Calculated properties

At the r²SCAN level, the (100) Ba2HfS2Se2 surface (No. 139) (slab thickness = 4.9 Å) shows a calculated direct band gap of 2.271 eV.